First-principles data

| Crystal | Case | Method | Remark | Result |
|---|---|---|---|---|
| bare Co(0001) | ordered monolayer of the alkyne C8H6 (R-C≡CH → RCC* + ½ H2, R = phenyl), 4.76 molecules per nm², 2 per cell | rev-vdW-DF2 | - | average number of molecule–surface bonds 6 per molecule; average distance from the adsorbate's C to the surface Co atoms it is bonded to 2.00 Å |
| pristine (110) surface of rutile SnO2 | ordered monolayer of C6H6O (R-OH → RO* + H*, R = phenyl, H* on a surface anion), 3.11 × 10¹⁴ molecules/cm², 2 per cell | rev-vdW-DF2 | sensitive to the slab's thickness | average number of molecule–surface bonds 1 per molecule; average distance from the adsorbate's O to the surface Sn atoms it is bonded to 2.10 Å |
| pristine (110) surface of rutile GeO2 | ordered monolayer of the thiol C6H6S (R-SH → RS* + H*, R = phenyl, H* on a surface anion), 4.2 × 10¹⁴ molecules/cm², 3 per cell | rev-vdW-DF2 | sensitive to the slab's thickness; not every molecule is bonded to the surface; protons moved, so the layer isn't quite the equation's product | average number of molecule–surface bonds 0.67 per molecule; average distance from the adsorbate's S to the surface Ge atoms it is bonded to 2.33 Å |
| pristine (100) face of MgO | ordered monolayer of the sulfonic acid C6H6O3S (R-SO3H → RSO3* + H*, R = phenyl, H* on a surface anion), 3.25 × 10¹⁴ molecules/cm², 2 per cell | rev-vdW-DF2 | - | average number of molecule–surface bonds 3 per molecule; average distance from the adsorbate's O to the surface Mg atoms it is bonded to 2.24 Å |
| bare w-ZnO(10-10) | ordered monolayer of the carboxylic acid C7H6O2 (R-COOH → RCOO* + H*, R = phenyl, H* on a surface anion), 3.98 × 10¹⁴ molecules/cm², 2 per cell | rev-vdW-DF2 | - | average number of molecule–surface bonds 1.5 per molecule; average distance from the adsorbate's O to the surface Zn atoms it is bonded to 1.97 Å |
| bare Au(111) surface | ordered monolayer of the phosphonic acid C6H2F5O3P (R-PO(OH)2 → RPO3H* + ½ H2, R = pentafluorophenyl), 3.92 × 10¹⁴ molecules/cm², 2 per cell | rev-vdW-DF2 | without the herringbone reconstruction | average number of molecule–surface bonds 2 per molecule; average distance from the adsorbate's O to the surface Au atoms it is bonded to 2.31 Å |
| bare Rh(111) surface | ordered monolayer of the phosphonic acid C7H9O3P (R-PO(OH)2 → RPO3H* + ½ H2, R = benzyl), 4.6 × 10¹⁴ molecules/cm², 2 per cell | rev-vdW-DF2 | - | average number of molecule–surface bonds 2.5 per molecule; average distance from the adsorbate's O to the surface Rh atoms it is bonded to 2.19 Å |
| pristine (110) surface of rutile TiO2 | ordered monolayer of the carboxylic acid C3H6O2 (R-COOH → RCOO* + H*, R = ethyl, H* on a surface anion), 5.23 × 10¹⁴ molecules/cm², 2 per cell | rev-vdW-DF2 | sensitive to the slab's thickness; not every molecule is bonded to the surface; protons moved, so the layer isn't quite the equation's product | average number of molecule–surface bonds 1 per molecule; average distance from the adsorbate's O to the surface Ti atoms it is bonded to 2.06 Å |